[transition-state theory on rev-vdW-DF2//r2SCAN+rVV10] α-cristobalite SiO₂(101) with a surface Si-H density of 4.9 nm⁻², RuO4 adsorbed, 1.63 nm² cell, gas at 10 Pa (remark: not checked against measurements; a lower, reacted state exists): base-10 logarithm of the equilibrium fractional coverage of the intact adsorbate at 250 °C, without reactions = -9.5
[transition-state theory on r2SCAN+rVV10] (0001)-oriented Ru with a (2×2) superstructure of hcp-bound O (one O per four surface Ru atoms), reaction HfCl4 → HfCl3* + Cl* at a full inhibitor layer of aniline (bound by aniline → C6H6N* + ½ H2; 4.0 per nm²), 1.76 nm² cell, gas at 10 Pa (remark: not checked against measurements; an inhibitor lifts off the surface, over an unknown barrier; from a constrained structure, not a true saddle; includes a rearrangement of the surface; other bonds change too; the inhibitors move aside, over an unknown barrier; the top may be a constrained point on the way into the layer; with estimated vibrations): log10 of the back-reaction rate constant in s⁻¹ at 250 °C = 2.0
[rev-vdW-DF2//r2SCAN+rVV10] TiN(111) covered by a complete O layer continuing the N sublattice, with H on one third of the O atoms, reaction Ru(tmm)(CO)3 → Ru(tmm)(CO)2* + CO (Ru(tmm)(CO)3 = tricarbonyl(trimethylenemethane)ruthenium) at a full inhibitor layer of 3-hexyne (bound by hexyne + H* → C6H11*; 3.1 per nm²), 1.62 nm² cell (remark: not checked against measurements; from a constrained structure, not a true saddle): ETS − E(separated reactants) = 5.67 eV, Ea from the adsorbed state = 6.01 eV, ETS(inhibited) − ETS(uninhibited), each at its best site = 4.47 eV
[rev-vdW-DF2//r2SCAN+rVV10] bare W(110), HfCl4 adsorbed on a full inhibitor layer of (tert-butyl)(dimethylamino)dimethylsilane (bound by SiMe2(tBu)(NMe2) → SiC8H20N* + ½ H2; 2.0 per nm²), 1.48 nm² cell (remark: not checked against measurements; it binds more strongly between the inhibitors): molecular adsorption energy (negative if bound) = -0.45 eV
[transition-state theory on ωB97M-V//r2SCAN+rVV10] amorphous HfO2 with 6.7 OH per nm², reaction [C2H3O2]* + HfCpCl3 → Cl* + [C2H3O2]Hf(C5H5)Cl2* (HfCpCl3 = trichloro(cyclopentadienyl)hafnium) at a full inhibitor layer of acetic acid (bound by AcOH + OH* → C2H3O2* + H2O; 6.7 per nm²), less one molecule per cell,, 1.19 nm² cell, gas at 10 Pa (remark: not checked against measurements; an unconfirmed saddle; one patch of a glass that a learned potential made; other bonds change too; with estimated vibrations): log10 k_fwd (k_fwd in s⁻¹, adsorbed reactant) at 250 °C = 1.3
[transition-state theory on r2SCAN+rVV10] Si(100)-(2×1) with one Si–NH₂ and one Si–H per dimer and all Si–NH₂ sites along the same edge of the row, reaction [C4H9S]* + HfCl4 → Cl* + [C4H9S]HfCl3 at a full inhibitor layer of butanethiol (bound by BuSH + NH2* → C4H9S* + NH3; 3.4 per nm²), less one molecule per cell,, 1.18 nm² cell, gas at 10 Pa (remark: not checked against measurements; an unconfirmed saddle; with estimated vibrations): Arrhenius activation energy at 250 °C, relative to the adsorbed state = 1.42 eV, log10 of the pre-exponential factor for the reaction from the adsorbed state in s⁻¹ at 250 °C = 13.1, log10 k_fwd (k_fwd in s⁻¹, adsorbed reactant) at 250 °C = -0.6, log10 of the back-reaction rate constant in s⁻¹ at 250 °C = 6.9, log10 of the reaction probability per impingement at T = 250 °C = -5.4
[r2SCAN+rVV10] Cu(111) (clean surface), reaction Ru(tmm)(CO)3 → Ru(CO)3* + tmm* (Ru(tmm)(CO)3 = tricarbonyl(trimethylenemethane)ruthenium), 0.88 nm² cell (remark: this method missed its lab check on barriers; crowded by its periodic images; the saddle covers only part of the step; the saddle may be that of another motion): ETS − E(separated reactants) = -0.54 eV, highest barrier measured from an on-path minimum = 0.64 eV
[r2SCAN+rVV10] Si₀.₅Ge₀.₅(100) terminated with OH on the Si atom and H on the Ge atom of every dimer, on alternate sides of the row, reaction Mo(CO)6 → Mo(CO)5* + CO, 1.22 nm² cell (remark: one random arrangement of the alloy): dTS(Mo–O) of the bond formed in the reaction = 2.69 Å, Mo–C separation at the saddle point for the bond that breaks = 2.73 Å, TS imaginary frequency (lower bound) = 117 cm-1, zero-point energy difference between the transition state and the separated reactants = -0.01 eV